First-principles data

Formula; Space group; Case; Theory; Remark; Result
β-Si3N4(0001) with NH2 and NH coverages of 6.0 and 6.0 nm⁻²; -; "band of the symmetric N-H stretch of weakly hydrogen-bonded NH2 bonded to Si (4 modes per cell) at the reacting site before the step N-MoF5* + NH3 → N-MoF4(NH2)* + HF (earlier: MoF6 binds at N-H and loses F as HF; one surface proton had also moved), lateral cell size 1.5 nm²"; r2SCAN+rVV10; not checked against measurements; infrared intensity I_⊥ (per cell, field perpendicular to the surface plane) 27 km/mol
reaction Mo(acac)* + O* → Mo* + CH3C(O)2CHC(CH3)O* on Mo(321); -; acac: acetylacetonate; RPBE//rev-vdW-DF2; this method puts whole depositions too far uphill; reaction energy for separately adsorbed reactants and products 0.83 eV
a-SiO2 (4.1 OH/nm²); -; "reaction [C4H9O3P]H* + MoF6 → [C4H9O3P]MoF5* + HF at a full inhibitor layer of butylphosphonic acid (bound by BuPO3H2 + OH* → PC4H10O3* + H2O; 3.4 per nm²), less one molecule per cell,, lateral cell area: 1.45 nm²"; r2SCAN+rVV10; "not checked against measurements; a higher saddle may lie on the way; from a constrained structure, not a true saddle; one patch of a glass that a learned potential made; the products lie above the transition state; the slab has a lower form; the top may be a constrained point on the way into the layer"; TS energy relative to separated reactants -0.18 eV
indium gallium zinc oxide InGaZnO4; P2/m, no. 10; O_i, Ga and Zn ordered in rows, charge +1, spin 1/2, about Cs symmetry, nucleus: In with 6 O at 2.09 to 2.27 Å, 2.99 Å from the atom with the most spin, mean of 2 alike; DD-PBE0 on HSE06 geometries; "the state is in doubt; the isotropic part lacks core polarization"; "Fermi contact hyperfine parameter a of ¹¹⁵In -63.0 MHz; axial hyperfine parameter b for indium-115 (with A∥ = a + 2b) 6.37 MHz"
polar orthorhombic HfO2; Pca21, no. 29; interstitial helium (He_i) diffusion, path: the lowest for long-range travel along one line, charge 0; r2SCAN meta-GGA; "a rival form or path lies close; not checked against measurements"; "minimum eigenvalue of ΔP_ij = P_ij(saddle) − ⟨P_ij(ground state)⟩, averaged over orientations, P being the elastic dipole tensor (positive for expansion) -2.1 eV; middle eigenvalue of ΔP = P_saddle − ⟨P_ground state⟩, with ⟨ ⟩ the average over orientations (positive for lattice expansion) 5.5 eV; max. principal value of the migration dipole tensor, transition state minus orientational average of the ground state (> 0 for expansion) 15.4 eV"
Si-I; -; Fe_i–Al_Si pair, charge +1, spin 2, about Cs symmetry, nucleus: Si with 4 Si at 2.36 to 2.41 Å and 1 Fe at 2.73 Å, 2.73 Å from the atom with the most spin; r2SCAN on HSE06 geometries; the isotropic part lacks core polarization; "isotropic hyperfine constant a(²⁹Si) -6.52 MHz; ²⁹Si anisotropic hyperfine parameter b (with A∥ = a + 2b) -1.33 MHz"
gas-phase reaction GeH3(iPr) → GeH3 + iPr; -; -; a collision-limit estimate on r2SCAN-D4//PBE0-D3(BJ); not checked against measurements; "upper limit of log10 k∞ (k∞ in s⁻¹) at 200 °C -10.5; upper limit of log10 k∞ (k∞ in s⁻¹) at 300 °C -5.4; upper limit of log10 k∞ (k∞ in s⁻¹) at 400 °C -1.8"
Ti solute atom at the [001] symmetric tilt Σ5 (210) grain boundary in face-centred cubic Cu; -; most stable solute configuration, Γ = 1/0.86 atoms/nm²; r2SCAN meta-GGA; -; "smallest Ti-Cu spacing around the Ti solute 2.50 Å; Ti solute charge from Bader analysis 1.43 e; titanium solute atomic volume from Voronoi analysis 13.9 Å3"
Ru(0001), with a full layer of H in fcc hollows; -; "C atom (in C7H20NSi, which has no bond to the surface; bonded to 3 H and Si; C-Si 1.85 Å; one of 2 alike) of reacted SiMe3(NEt2) (turned into C7H20NSi (with H from the slab, with no bond to the surface)), coverage 0.99 per nm²"; r2SCAN ΔSCF on r2SCAN+rVV10 geometries; "not checked against measurements; other products may be lower"; initial-state part of the C 1s shift (relative to C bonded to 3 H and Si in gaseous SiMe3(NEt2), after adding the adsorbate-free surface's work function) 2.39 eV
gas-phase reaction Mg(SiMe3)2 → Mg(SiMe3) + SiMe3; -; -; r2SCAN-D4//PBE0-D3(BJ); not checked against measurements; ΔH_diss(298 K) of the bond 198.3 kJ/mol
surface reaction CCHCCHCHCHCO_ads → CCHCHCHCCHC_ads + O_ads on single-crystal Rh(111); -; -; RPBE//rev-vdW-DF2; -; intrinsic activation energy of the surface step, from the adsorbed reactant 1.65 eV
a 3-atom Mo cluster on hydroxylated α-Al2O3(0001), with 15.3 bridging OH per nm²; -; lowest flat-lying form; r2SCAN+rVV10; the flat form isn't level; "shortest Mo-Mo distance in the cluster 2.16 Å; d_min to surface O 2.18 Å; Bader net charge on the supported cluster (positive = electron-deficient) 0.17 e; m_s of the cluster (Hirshfeld, net) 1.7 μ_B; adhesion energy relative to the free cluster frozen in its supported geometry (positive = bound) 2.33 eV"